Calculated properties

DFT-PBEsol gives Co₃RuSi₈ (#65) a mean density of states in a window of roughly ±0.4 eV centred on EF of 0.418 states/eV per atom.
rSCAN predicts that W4Mo3 (Fmm2) (+1% uniaxial strain along [010]) has a cell volume per atom of 15.9 Å³/atom.
DFT-PBEsol predicts that GeS₄SbY (#119) (at 1 GPa) has a cell volume per atom of 22.1 Å³/atom.
rev-vdW-DF2 predicts that Ge2Bi2Te5 (R3m) has an a-axis lattice constant of 4.288 angstrom, a c of 53.99 angstrom, a crystallographic density Dx of 6.961 g cm⁻³ and a mean nearest-neighbor separation of 2.990 angstrom. In the lab, Ge2Bi2Te5 (trigonal, P-3m1) shows a density of 7.28 g/cm³ (87 K, from X-ray cell).
DFT-PBEsol gives β-MoSi₂ (#180) a frequency of the lowest Γ-point optical mode (negative values denote imaginary frequencies) of 193.3 cm⁻¹.
PBE+D3 gives InGaAs2 (Cm) a cell volume per atom of 26.0 Å³/atom.
MACE-MPA-0+D3(BJ) (machine-learned potential) predicts that ordered AlP₀.₂₅Sb₀.₇₅ (#25) ((001)-plane biaxial strain: +2%) has a frequency of the lowest Γ-point optical mode (negative values denote imaginary frequencies) of 62.09 cm⁻¹.
PET-OMAD-S (machine-learned potential) predicts that BrCs₃I₂ (#12) has an isotropic shear modulus μ (Hill approximation) of 7.63 GPa and a VRH-averaged elastic modulus E of 19.13 GPa.
DFT-PBE predicts that AlCoRuTa (#99) has a mean density of states in a window of roughly ±0.2 eV centred on EF of 0.565 states/eV per atom and a ⟨vF⟩ of 3.292 10⁵ m/s.
DFT-PBEsol gives AuIn₄ (#12) (uniaxial [010] strain of -1.6%) a distance from Au to its farthest first-shell neighbor of 2.808 angstrom and a mean transverse strain ε_trans of 0.535 %.
SevenNet-0 (machine-learned potential) predicts that F₆Na₂Th (#189) has a cell volume per atom of 13.6 Å³/atom.
DFT-PBE predicts that Ba₂HfO₆Zr (#123) (remark: doubtful) has an orientationally averaged effective hole mass (harmonic average) of 1.181 mₑ.
DFT-PBEsol gives Rh₃Ru₅ (#229) (with the lattice vectors of Ru₅Ni₃) a total magnetic moment per atom of 0.12 Bohr magnetons per atom.
r2SCAN+D4 gives BaK₂Si₄ (#46) an electron effective mass m* of 0.72 mₑ.
DFT-PBE gives AgCu₅Sn₂ (#38) a cell volume per atom of 15.5 Å³/atom.
DFT-PBE predicts that PbSeTeZn (#156) (with the lattice vectors of PbCdSeTe) has an electron effective mass m* of 0.18 mₑ.
DFT-HSE06 gives C (Fd-3m) (-1.5% biaxial strain in the (001) plane) a calculated smallest valence-to-conduction band gap at the same k-point of 6.923 eV. Experiment gives unstrained C (diamond, Fd-3m) a smallest direct gap of 7.3 eV (Γ25'v to Γ15c).
WC gives CN₂Nb₄ (#139) ((001)-plane biaxial strain: +1.5%) a mean density of states in a window of roughly ±0.2 eV centred on EF of 0.479 states/eV per atom.
DFT-r2SCAN predicts that W2GeSi3 (Cm) (-1% uniaxial strain along [001]) (remark: doubtful: the average over energy may be far from the value at the Fermi level itself, and can even change the other way) has a mean density of states in a window of roughly ±0.2 eV centred on EF of 0.084 states/eV per atom.
DFT (LDA) predicts that CNNbZr (#123) (at 12 GPa) has a DOS at EF of 0.337 states/eV per atom and a ⟨vF⟩ of 8.130 10⁵ m/s.
DFT (LDA) gives ScGaN2 (P3m1) (-2% biaxial strain in the (11-20) plane) a calculated band-gap energy of 1.96 eV.
PET-OMat-S (machine-learned potential) gives AlGaN₃Sc (#156) (remark: without LO-TO splitting) a maximum zone-center phonon frequency (no LO-TO splitting) of 680 cm⁻¹.
DFT-PBE predicts that Ge₂S₅SiSn (#8) has a formation energy per atom of -0.27 eV atom⁻¹.
DFT-PBE gives MoSi₈Ti₂Zr (#21) a formation energy per atom of -0.52 eV atom⁻¹.
DFT-r2SCAN gives HfO₈Ti₂Zr (#21) (uniaxial [010] strain of +1.5%) an a-axis lattice constant of 5.481 angstrom, a b-axis length of 10.27 angstrom, a c of 5.481 angstrom, a crystallographic density Dx of 5.314 g cm⁻³, a mean nearest-neighbor separation of 1.988 angstrom and a minimum first-shell distance around Hf of 2.013 angstrom.
DFT-PBEsol predicts that Ga₃STe₂ (#164) (ordered P3̄m1 structure with 33% unlike-atom pairs) has a cell volume per atom of 22.0 Å³/atom.
DFT-r2SCAN predicts that MgZn2-type Al₂Hf ((0001)-plane biaxial strain: +3%) has a mean biaxial stress (tension positive) of 7.557 GPa.
PET-MAD-S 1.6 (machine-learned potential) predicts that WC-type NbN (P-6m2) has a frequency of the lowest Γ-point optical mode (negative values denote imaginary frequencies) of 501.9 cm⁻¹.
PBE+D3(BJ) predicts that SSb₂SeTe (#160) has a frequency of the lowest Γ-point optical mode (negative values denote imaginary frequencies) of 48.70 cm⁻¹.
DFT-PBEsol predicts that Ba₈Bi₄H₂O (#139) has a B0 of 34 GPa.
DFT-PBEsol gives Ge₂PbSi (#8) (ordered P1 structure with 50% unlike-atom pairs) (remark: doubtful: it includes the strain energy of another functional's geometry) a formation energy per atom of 0.25 eV atom⁻¹.
PBE+U predicts that Ca2MnSi2O7 (P-421m) has a cell volume per atom of 13.7 Å³/atom.